DFT results

r2SCAN+SOC predicts that a neutral C interstitial in Mg2BiO4 (I41/amd) (28-atom cell, from the pure elements) (remark: doubtful: it includes the strain energy of another functional's geometry) has a formation energy of 0.01 eV.